Computed values

wurtzite GaN, Ca-for-Ga substitution, charge +1, spin 1, about Cs symmetry, nucleus: N with 4 Ga at 1.93 to 1.96 Å, 2.91 Å from the atom with the most spin, mean of 2 alike
functional: HSE06 hybrid DFT
smallest-magnitude principal value of the ¹⁴N hyperfine tensor: 0.01 MHz
intermediate-magnitude principal value of the ¹⁴N hyperfine tensor: 0.02 MHz
largest-magnitude principal component of the nitrogen-14 hyperfine interaction: 5.68 MHz
core polarisation term of the ¹⁴N isotropic HFCC: -1.88 MHz